First-principles data

Sr(111) coating on RuO2(110)
functional: r²SCAN+rVV10
interfacial distance: 1.04 angstrom

SiC(100) (F-43m)/Sr2ZnN2(001) junction
functional: r²SCAN+rVV10 with HSE06 band edges
barrier height for holes going from SiC to Sr2ZnN2: -1.10 eV
barrier height for electrons going from Sr2ZnN2 to SiC: -0.49 eV

bilayer with MoTeSe on top of CdPSe3
functional: r²SCAN+rVV10 with HSE06 band edges
remark: this method failed a lab check: barrier for holes
barrier height for holes going from CdPSe3 to MoTeSe: -0.492 eV

film of WN(10-12) on BaWO4(001)
functional: r²SCAN+rVV10
remark: this method failed a lab check: work of separation
work of separation W_sep: 2.13 J/m^2